Computed values

| compound | symmetry | case | functional | remark | result |
|---|---|---|---|---|---|
| ordered RaMg2Se2.5S0.5 | C2, monoclinic | - | PET-MAD-S 1.6 (machine-learned potential) | - | incompressibility 48 GPa |
| Mg6HfO8 | Fm-3m, cubic | - | HLE16 | - | average high-frequency dielectric constant 2.941; orientationally averaged refractive index in the long-wavelength limit 1.715; signed birefringence (n_ε − n_ω) 0.000 |
| SrLaCuGa | F-43m, cubic | - | r2SCAN meta-GGA | - | atomic volume 26.5 A^3/atom |
| Zr2InB2 | Cmmm, orthorhombic | - | PET-MAD-S 1.6 (machine-learned potential) | doubtful: it relaxed to a cell whose proportions differ from the given one's by over 8% | formation energy from the elements -0.75 eV/atom |
| CaTi2Ir2 | I4/mmm, tetragonal | - | MACE-MPA-0 (machine-learned potential) | - | elastic constant C44 33.35 GPa; VRH Poisson's ratio 0.362; v_L (polycrystal) 4.299 km/s; transverse elastic wave velocity in the polycrystal 1.996 km/s; θ_D from elastic constants 248.2 K |
| ordered PbMgSe0.5S0.5Te | Pm, monoclinic | - | GGA-PBEsol | - | hole effective mass (harmonic mean over directions) 0.309 m₀; Voigt–Reuss–Hill shear modulus 23.78 GPa; Hill Young's modulus E_H 61.29 GPa; VRH Poisson's ratio 0.288; v_L (polycrystal) 3.497 km/s |
| ordered Mg0.25Zn0.75Se0.5Te0.5 | P3m1, trigonal | at 2 gigapascals | GGA-PBEsol | - | lowest q = 0 optical phonon frequency ν_opt (minus sign if imaginary) 19.12 1/cm |
| ordered Cs0.5Rb0.5VN2 | F-43m, cubic | +2% strain along the [110] axis, no transverse cell relaxation | HSE06 hybrid DFT | - | calculated min. direct gap 1.253 eV; elastic strain energy 4.138 meV per atom; σ (uniaxial, tension positive) 3.751 GPa |